Computed values

BaErCuSe₃ (Cmcm); hybrid DFT (HSE06); average volume per atom 25.6 Å³/atom
Ni4TiGeO8 (R3m), (11-20) surface; DFT (r2SCAN); γ_surf 1.21 J/m^2